Simulation summary

amorphous SiO2 with 4.1 OH per nm², carrying the product of O-H* + RuCpEt(CO)2 → O-Ru(C5H5)(CO)2* + C2H6, reaction Ru(C5H5)(CO)2* + H2 → RuH(C5H5)(CO)2* + H* (with that H on an atom that held the fragment, and then RuC7H6O2 leaves to the gas), A = 1.45 nm² per cell by r²SCAN+rVV10 (remark: one patch of a glass that a learned potential made; the precursor's own reaction is doubtful; the slab has a lower form) => Bader charge of the reacting O atom at the transition state -1.54 e, Bader charge of the reacting Ru atom at the transition state 0.94 e